Q: What does PET-OMat-S (machine-learned potential) give for a S-on-Se substitution (next to 3 Cd and 1 Zn) in Cd₂ZnSe₃ (space group P31m) (substituted fraction x = 1/18)?
A: The substitutional energy is -0.12 eV.

Task: estimate the r2SCAN meta-GGA result for a Pb-on-In substitution in InGa₂AlAs₄ (space group P-42m) (substituted fraction x = 1/4).
Answer: substitutional energy 1.74 eV

Q: What does vdW-DF3-opt1 give for Zr substituting for Y (16-fold site) in Y3Cu7Zn2 (space group C2/m) (1 in 9) (remark: doubtful: it includes the strain energy of another functional's geometry)?
A: The substitutional energy is 0.45 eV.

Task: estimate the r²SCAN+SOC result for Hf substituting for Pd (site 1 of 3) in PdSe (space group P42/m) (1 in 16) (remark: doubtful: it includes the strain energy of another functional's geometry).
Answer: substitutional energy -2.47 eV

Task: estimate the GGA-PBEsol result for an Au-on-Pd substitution (next to 2 Mn, 2 Ni and 8 Pd) in MnPd₆Ni (space group P4/mmm) (substituted fraction x = 1/24).
Answer: substitutional energy -0.05 eV

Task: estimate the r2SCAN meta-GGA result for a Sn-on-Zn substitution in MgZnO₂ (space group P3m1) (substituted fraction x = 1/9).
Answer: substitutional energy 2.25 eV

Q: What does PET-OMat-S (machine-learned potential) give for a Ge-on-In substitution (site 3 of 3) in In₃GaSe₄ (space group Cm) (substituted fraction x = 1/12) (remark: doubtful: it includes the strain energy of another functional's geometry)?
A: The substitutional energy is 1.17 eV.

Task: estimate the MS1 result for Ta substituting for W (site 2 of 2) in W2TiMoSe8 (space group Cm) (1 in 4) (remark: doubtful: it includes the strain energy of another functional's geometry).
Answer: substitutional energy -0.75 eV

Task: estimate the MS1 result for an Ag-on-Au substitution in Mg₂AuSn (space group P4/mmm) (substituted fraction x = 1/8) (remark: doubtful: it includes the strain energy of another functional's geometry).
Answer: substitutional energy 0.81 eV

Task: estimate the r2SCAN meta-GGA result for a Sn-on-Cu substitution in Au₂CuAlTe₄ (space group I-42m) (substituted fraction x = 1/4).
Answer: substitutional energy 0.01 eV

Task: estimate the r2SCAN meta-GGA result for a Br-on-O substitution in GdCu₂O₄ (space group I4₁/a) (substituted fraction x = 1/16) (remark: doubtful: it includes the strain energy of another functional's geometry).
Answer: substitutional energy 3.08 eV

Task: estimate the PET-OMAD-S (machine-learned potential) result for a Ge-on-In substitution (14-fold site) in Y₅AgIn₄ (space group P4/mmm) (substituted fraction x = 1/16).
Answer: substitutional energy -0.25 eV